Computed values

tetragonal ZrSiO4 in I4_1/amd, tetragonal, vanadium incorporated on the silicon sublattice
functional: hybrid DFT (HSE06)
minimum V–O interatomic distance in charge state +1: 1.68 Å
V off-site displacement, q = +1: 0.00 Å
minimum V–O interatomic distance in charge state 0: 1.74 Å
V off-site displacement, q = 0: 0.00 Å
minimum V–O interatomic distance in charge state -1: 1.82 Å
V off-site displacement, q = -1: 0.00 Å